Calculated properties

With PBEsol, we obtain for a neutral vacant scandium site (Va_Sc) in monoclinic Al1 In2 N4 Sc1 (C2/m, No. 12) (32-atom cell, from the pure elements) a defect formation energy of 8.76 eV.